rev-vdW-DF2//r²SCAN+rVV10 predicts that the reaction Al* + 3 F* + CF3COOH(g) → AlF2(CF3COO)(g) + HF(g) at the added Al atom (originally bonded to 5 F) on α-AlF3(01-12) decorated with a single added AlF3 unit (A = 1.92 nm² per surface cell) (remark: r2SCAN+rVV10 missed its lab check on which materials etch) has an overall reaction energy, normalised to the number of atoms removed of 2.70 eV.

rev-vdW-DF2 gives Ir(CH2CHCH2)3* → Ir(CH2CHCH2)2(CH2CCH2)* + H* on Ir(111) precovered with 5.6 CO/nm² (lateral cell area: 1.61 nm²) (remark: this method missed its lab check on clean surfaces' barriers; the barrier may be too low, as DFT didn't follow the whole path; it binds differently on the clean surface) a ΔΔE_TS (covered − clean, each vs. gas phase) of 0.38 eV.

PBE0-D3(BJ) on r²SCAN+rVV10 geometries predicts that the reaction B-O + HBr → B-Br + H-O of one molecule with one B-O bond in BPSG with an atomic ratio B:P:Si = 3:2:14 (modeled as Si28B6P4O75) (single representative site, bond length 1.38 Å, bond angle 142° at the leaving O, nearest neighbors 3 O for the attacked B and 1 B and 1 P for the leaving O) (remark: barely checked against measurements; the glass is a bond-switching model; probably about 0.2 eV too low, to judge by coupled cluster on molecules; a higher saddle may lie on the way) has a reaction barrier measured from the free molecule and the empty glass of 1.62 eV and an E_act with respect to the molecule's most favorable state next to the bond of 1.64 eV.

HSE06 predicts that a substitutional Zr impurity at the Y site paired with a substitutional Al impurity at the Y site (Zr_Y–Al_Y) in bixbyite yttria (charge 0, spin 1/2, on the Y site with 6 O at a mean 2.28 Å and the Y site with 6 O at a mean 2.28 Å, about C1 symmetry, nucleus: Y with 6 O at 2.24 to 2.39 Å, 3.84 Å from the atom with the most spin) (remark: hardly checked against measurements for such a metal; the orbital term is left out, and may be large; the isotropic part lacks core polarization) has a smallest-magnitude principal component of A(⁸⁹Y) of -15.4 MHz, an intermediate-magnitude principal value of the ⁸⁹Y hyperfine tensor of -16.4 MHz and a largest-magnitude principal value of the ⁸⁹Y hyperfine tensor of -22.7 MHz.

r²SCAN+rVV10//rev-vdW-DF2 predicts that Mo((CH3)3CN)2(CH3NCH2)(N(CH3)2) adsorbed on Mo/Si-terminated tetragonal MoSi2(110) (remark: the same calculation in rev-vdW-DF2 missed its lab check) has a formation energy (reference phases: Mo(s), CH4(g), NH3(g), H2(g)) of 9.06 eV.

harmonic transition-state theory on rev-vdW-DF2 predicts that MoBr4* → MoBr3* + Br* on Mo(110) precovered with 10.7 CO/nm² (lateral cell area: 1.12 nm²) (remark: this method missed its lab check on clean surfaces' barriers; any barrier to entering the layer is left out; may be too fast, as any rise to the separated fragments isn't counted) has a log10 of the reactive sticking coefficient at 300 °C, neglecting site blocking by the layer of 0.0.

HSE06 ΔSCF on r²SCAN geometries predicts that a substitutional In impurity at the Hf site paired with a substitutional C impurity at the O site (In_Hf–C_O) in baddeleyite-type hafnia (charge +3, on the O site with 3 Hf at 2.04 to 2.14 Å, atom: O with 1 C at 1.40 Å and 2 Hf at 2.13 to 2.18 Å, 1.4 Å from the defect) (remark: such values missed their lab check) has an O 1s XPS chemical shift vs. the equivalent site in the defect-free crystal of 2.47 eV and an O 1s core-level shift with respect to the site-averaged pristine bulk value of 2.21 eV.

LAK + defect scattering theory gives the rearranged defect that replaces one Al with N in Al3Ni (Pnma, No. 62) (remark: not checked against measurements) a Tr(Δρ_0)/(3c) (c → 0) of 55.6 μΩ cm per at.%.

r2SCAN predicts that a substitutional Cr impurity at the B site (Cr_B) in Al7BN8 (Cm, No. 8) (ordered alloy) has a nearest-neighbor Cr-N distance (charge state -2) of 2.13 Å and an off-centre displacement of the Cr atom at charge -2 of 0.08 Å.

optB88-vdW//rev-vdW-DF2 predicts that the reaction Mo((CH3)3CN)2(N(CH3)2)2* → Mo((CH3)3CN)2(CH3NCH2)(N(CH3)2)* + H* on Si-terminated Mo3Si(110) (remark: this method puts whole depositions too far uphill) has a reaction energy relative to isolated adsorbed species, without coadsorbate interactions of 0.48 eV.

r²SCAN+rVV10 predicts that a surface Rh atom (bonded to 9 Rh, and to C and Co of the adsorbate; 0.2 Å above the adsorbate-free surface's top heavy atom; one of 2 alike) beside intact adsorbed CoCp2 on bare Rh(111) surface (1.01 nm⁻² coverage) (remark: partly dissociated, with a bond stretched by over 18%; includes a rearrangement of the slab) has a min. Rh-Rh bond distance of 2.64 Å, a longest Rh-Rh bond distance of 2.80 Å, a distance from surface Rh to the bonded C atom of the adsorbate of 2.23 Å and a distance from surface Rh to the bonded Co atom of the adsorbate of 2.54 Å.

LAK with a full core hole on r²SCAN geometries gives an O atom (neighbours Zn at 2.00 Å (which has 4 O), Zn at 2.02 Å (4 O), In at 2.21 Å (5 O), In at 2.34 Å (6 O)) in amorphous In-Ga-Zn oxide (In:Ga:Zn = 1:1:4) (defect-free, quenched sample 5, 1 eV broadening, energy scale calibrated to ZnO's measured peak) (remark: not checked against measurements; a learned potential made the glass) a cross section at the 1st of 2 maxima in the O K-edge NEXAFS spectrum of 1.13 Mb and a X-ray absorption cross-section σ at the 2nd of 2 O K-edge peaks of 0.75 Mb.

r2SCAN gives 4H-SiC (P63mc) with a substitutional Mg concentration of 1.3×10²¹/cm³ (2.78% of Si lattice sites) (neutral dopants periodically arranged on quasi-cubic sites (4 C neighbors, symmetry 3m), undoped lattice constants from r2SCAN, SOC omitted) (remark: not checked against measurements; another form is close in energy, and other methods may prefer it) a relative valence-band velocity after folding correction, at a hole filling of one per dopant of 0.84, a retained spectral weight of the unfolded valence band at the energy corresponding to one hole per dopant of 66 %, a fraction of valence-band states on Mg at the Fermi energy set by one hole per dopant of 1.4 % and an original-atom share of the valence band before doping at the one-hole-per-dopant level of 0.8 %.

ωB97M-V/SMD//B3LYP-D4 gives the first transition state in the aqueous cleavage of the Si-N bond of Si(OH)3-NHSiH3 (a cluster model of silicon nitride) by H3PO4 (4 further explicit waters, etchant at 1 mol/L, associative path; at this point: Si-O forms) a Wiberg bond order (WBO) of the silicon–nitrogen bond to the leaving group of 0.51, an intrinsic atomic orbital (IAO) charge on the Si center of 1.87 e, an IAO-derived partial atomic charge on the N being displaced of -0.95 e and a bond order (Wiberg) of the nascent Si–O bond of 0.18.

r²SCAN+rVV10 predicts that the reaction Ta(NMe2)5 → Ta(NMe2)4* + NMe2* (dissociative adsorption) on pristine Pt(111) surface (lateral cell area of 1.07 nm²) (remark: crowded by its periodic images; its electronic state is in doubt; the saddle covers only a later part of the step; the saddle may be that of another motion) has a ΔZPE of the activation barrier (from an intermediate) of -0.02 eV and a ΔE_ZPE of the TS with respect to the separated reactants of -0.06 eV.

DD-r²SCAN predicts that a Si-on-N antisite paired with a substitutional Hf impurity at the Si site (Si_N–Hf_Si) in β-silicon nitride (lowest formation energy configuration for each q) (remark: the supercell may bias an open shell's anisotropy; not checked against measurements) has a change in formation energy per unit tensile biaxial strain in the (001) plane for charge state -2 with the Fermi level at the valence band maximum of -417 meV/%, a strain derivative of the defect formation energy for uniaxial stress along [100] (tensile strain positive), charge state -2, E_F at the VBM, minimum over defect orientations of -207 meV/% and a max. dE_f/dε over orientations (uniaxial stress ∥ [100], tensile ε > 0, q = -2, E_F = E_VBM) of 24 meV/%.